Simulation summary

CsRbLi4I6 in C2/m by PET-MAD-S 1.6 (machine-learned potential) -> formation enthalpy -1.62 eV per atom
Fe6Al3V2Si in Cmmm by r2SCAN -> formation enthalpy -0.27 eV per atom
Zr8Pt2CuNi in I4/mmm by HSE06 -> formation enthalpy -0.48 eV per atom
CdHg6Te7 in R3m by AM05 (remark: doubtful: it includes the strain energy of another functional's geometry) -> formation enthalpy -0.22 eV per atom
Hf2TiS3Se3 in P3m1 by rVV10 -> formation enthalpy -1.40 eV per atom
InRuAs in P-62m by TM -> formation enthalpy 0.06 eV per atom
Rb2LiTcO4 in I-4 by HSE06 -> formation enthalpy -1.66 eV per atom
RbCuS in P63/mmc by PET-OMat-S (machine-learned potential) -> formation enthalpy -0.66 eV per atom
TiVSi2 in P2/m by r2SCAN -> formation enthalpy -0.41 eV per atom
Al6P5As in Pmm2 by PET-OMAD-S (machine-learned potential) -> formation enthalpy -0.54 eV per atom
K2YTlI6 in R3 by r2SCAN+D3(BJ)-ATM (remark: doubtful: it includes the strain energy of another functional's geometry) -> formation enthalpy -1.69 eV per atom
YTi3B8 in P6/mmm by MS-B86bl (remark: doubtful: it includes the strain energy of another functional's geometry) -> formation enthalpy -0.86 eV per atom
HfTiAg in P4/nmm by PBEsol -> formation enthalpy -0.10 eV per atom
InGa6N4Sb3 in Cm by PBEsol -> formation enthalpy -0.03 eV per atom
ZrMoNiSi3 in Amm2 by MS-B86bl -> formation enthalpy -0.41 eV per atom
La2Ir3Ga in R-3m by PET-OMat-S (machine-learned potential) -> formation enthalpy -0.75 eV per atom
AgGa5Te8 in P-42m by PET-OMat-S (machine-learned potential) -> formation enthalpy -0.31 eV per atom
Au3VTe4 in P-43m by HSE06 (remark: doubtful: it includes the strain energy of another functional's geometry) -> formation enthalpy -0.24 eV per atom
MgYCuZn in F-43m by SCAN (remark: doubtful: it includes the strain energy of another functional's geometry) -> formation enthalpy -0.34 eV per atom
Na4ZnAs2 in R-3m by PBEsol -> formation enthalpy -0.38 eV per atom
LaN2 in C2/c by r2SCAN+SOC -> formation enthalpy -1.05 eV per atom
BaO4 in P2/m by rVV10 -> formation enthalpy -1.18 eV per atom
BiSbTi4O11 in Cm by LDA -> formation enthalpy -2.79 eV per atom
ordered Mg0.25Cd0.75S0.5Se0.5 in Pm by HSE06 -> formation enthalpy -0.94 eV per atom